LiBaAl3N4 (#88) by r2SCAN+rVV10 → ΔEf -1.3 eV/atom
ScSiS3 (#12) by r²SCAN → ΔEf -1.4 eV/atom
PbCdBr4 (#88) by r2SCAN+rVV10 → ΔEf -1.0 eV/atom
Bi2O(SeO3)(SeO4) (P-1) by HSE06+D3 → ΔEf -0.9 eV/atom